DFT results

formula	space group	system	theory	remark	result
Ni3C	R-3c, no. 167	point defect Cl_C, 1 in 8	HSE06	doubtful: the average over energy may be far from the value at the Fermi level itself, and can even change the other way	density of states within about 0.4 eV of the Fermi level 0.342 states/eV per atom
Nb5Al3	-	(101)-oriented slab, about 11 Å thick	LDA	-	work function 4.19 eV
Nb8Ru	I4/mmm	(101) surface, 9.2 Å film	GAM	-	theoretical band gap 0.00 eV
RuPtO4	P21/c, no. 14	neutral point defect B_i, 24-atom cell	r2SCAN	-	largest shift of a host atom 0.441 Å